Computed values

Task: estimate the r2SCAN+rVV10 result for (HfO2)0.623(Y2O3)0.169(Al2O3)0.13(ZrO2)0.078 glass (remark: a learned potential made the glass).
Answer: phonon heat capacity Cv(100 K) in the harmonic approximation 0.141 J g⁻¹ K⁻¹, phonon heat capacity Cv(150 K) in the harmonic approximation 0.215 J g⁻¹ K⁻¹, phonon heat capacity Cv(200 K) in the harmonic approximation 0.273 J g⁻¹ K⁻¹, phonon heat capacity Cv(250 K) in the harmonic approximation 0.317 J g⁻¹ K⁻¹, phonon heat capacity Cv(300 K) in the harmonic approximation 0.350 J g⁻¹ K⁻¹ and phonon heat capacity Cv(400 K) in the harmonic approximation 0.391 J g⁻¹ K⁻¹

Task: estimate the r2SCAN+rVV10 result for Si14Sb15Se71 glass (at.%) (remark: a learned potential made the glass; this method failed its lab check; its conductivities tend to be low).
Answer: Allen-Feldman thermal conductivity at 100 K 0.119 W/(m·K), Allen-Feldman thermal conductivity at 150 K 0.125 W/(m·K), Allen-Feldman thermal conductivity at 200 K 0.128 W/(m·K), Allen-Feldman thermal conductivity at 250 K 0.130 W/(m·K), Allen-Feldman thermal conductivity at 400 K 0.131 W/(m·K) and Allen-Feldman thermal conductivity at 500 K 0.132 W/(m·K)

Task: estimate the r2SCAN+rVV10 result for amorphous Si59Al31Ca10 oxide (remark: a learned potential made the glass).
Answer: density ρ 2.44 g/cm³

Task: estimate the r2SCAN+rVV10 result for Ge7Sb35Se8S50 glass (at.%) (remark: a learned potential made the glass; this method failed its lab check; its conductivities tend to be low).
Answer: kAF (T = 300 K) 0.176 W/(m·K) and thermal diffusivity D at room temperature 0.131 mm²/s

Q: What does r2SCAN+rVV10 give for Si0.66La0.34O1.198N0.421 glass (remark: a learned potential made the glass)?
A: The phonon heat capacity Cv(500 K) in the harmonic approximation is 0.593 J g⁻¹ K⁻¹ and the phonon heat capacity Cv(600 K) in the harmonic approximation is 0.625 J g⁻¹ K⁻¹.

Task: estimate the r2SCAN+rVV10 result for (SnO2)0.571(In2O3)0.143(ZnO)0.286 glass (remark: a learned potential made the glass; this method failed its lab check; its conductivities tend to be low).
Answer: kAF (T = 300 K) 0.789 W/(m·K) and thermal diffusivity D at room temperature 0.315 mm²/s

Q: What does r2SCAN+rVV10 give for Ge18As32S50 glass (at.%) (remark: a learned potential made the glass)?
A: The phonon heat capacity Cv(100 K) in the harmonic approximation is 0.258 J g⁻¹ K⁻¹, the phonon heat capacity Cv(150 K) in the harmonic approximation is 0.334 J g⁻¹ K⁻¹, the phonon heat capacity Cv(200 K) in the harmonic approximation is 0.380 J g⁻¹ K⁻¹, the phonon heat capacity Cv(250 K) in the harmonic approximation is 0.407 J g⁻¹ K⁻¹, the phonon heat capacity Cv(300 K) in the harmonic approximation is 0.424 J g⁻¹ K⁻¹ and the phonon heat capacity Cv(400 K) in the harmonic approximation is 0.443 J g⁻¹ K⁻¹.

Q: What does r2SCAN+rVV10 give for C52H48 glass (1.716 g/cc) (remark: a learned potential made the glass)?
A: The phonon heat capacity Cv(100 K) in the harmonic approximation is 0.277 J g⁻¹ K⁻¹, the phonon heat capacity Cv(150 K) in the harmonic approximation is 0.478 J g⁻¹ K⁻¹, the phonon heat capacity Cv(200 K) in the harmonic approximation is 0.677 J g⁻¹ K⁻¹, the phonon heat capacity Cv(250 K) in the harmonic approximation is 0.879 J g⁻¹ K⁻¹, the phonon heat capacity Cv(300 K) in the harmonic approximation is 1.08 J g⁻¹ K⁻¹ and the phonon heat capacity Cv(400 K) in the harmonic approximation is 1.47 J g⁻¹ K⁻¹.